scalar-relativistic ωB97M-V predicts that an isolated B⁰–F⁰ atom pair (lowest state identified, atoms colliding head-on, vs. initial relative kinetic energy) (remark: not checked against measurements) has a classical turning point at 1 eV of 0.895 Å, a classical turning point at 3 eV of 0.870 Å, a classical turning point at 10 eV of 0.808 Å, a classical turning point at 30 eV of 0.705 Å, a classical turning point at 100 eV of 0.548 Å and a classical turning point at 300 eV of 0.3759 Å.